{"formula": "AsNb₃P₂", "sg": "#43", "case": "(010) facet, t_film = 7.1 Å", "xc": "r²SCAN", "surface energy per unit area [J m-2]": 2.0}
{"formula": "Ga₄MgV₂", "sg": "#139", "case": "Zr_{V} defect, 1 in every 8 substituted", "xc": "GGA-PBEsol", "remark": "doubtful: the cells may be in different spin or electronic states, so their differences needn't come from the stated change", "substitution energy [eV]": -0.1}